DFT results

Formula & Symmetry & System & Method & Remark & Result \\
\hline
Ge3Si & Pmma & +1.5% biaxial strain in the (010) plane & Tersoff (force field) & - & lowest q = 0 optical phonon frequency ν_opt (minus sign if imaginary) 100.5 cm⁻¹ \\
NiNb & Cmcm & - & DFT-HSE06 & - & DOS near E_F (about ±0.2 eV) 0.783 states/eV per atom; average electron speed at the Fermi level 3.329 10⁵ m/s \\
ThSrBr6 & C2/m & - & rVV10 & - & bulk modulus B 18 GPa \\
Ca4N2HI & R-3m & - & DFT-PBEsol & - & lowest q = 0 optical phonon frequency ν_opt (minus sign if imaginary) 64.95 cm⁻¹; mean electronic dielectric constant ε_∞ 5.724; directionally averaged long-wavelength refractive index 2.392; linear birefringence (e-ray index minus o-ray index) -0.011 \\
SnSrP2O8 & P-3 & - & HISS+SOC & - & Debye characteristic temperature from elastic data 392.9 K \\
V5RuGe2 & P-4m2 & - & DFT (LDA) & doubtful: it includes the strain energy of another functional's geometry & formation enthalpy -0.5 eV/atom \\
Ba3OSe2 & P-3m1 & - & DFT-PBEsol & - & cell volume per atom 30 Å^3/atom \\
ZnAg2SiS4 & Pmn21 & +1% biaxial strain in the (001) plane & PBEsol+D3 & - & strain energy 1.422 meV/atom; average in-plane stress (σ_xx + σ_yy)/2 (tensile > 0) 1.165 GPa \\